Computed values

1. Al2Si5As2 (P3m1): r²SCAN ΔHf -0.24 eV/atom